## Fe6Mn2GeAs7 (Pm)
r²SCAN results
net magnetization: 0.18 μ_B/atom

## Al2MgSiP4 (I-42m)
r²SCAN results
density: 2.31 g/cm^3
ΔE vs. competing phases: 8 meV per atom
cohesive energy (E_coh): 4.02 eV atom⁻¹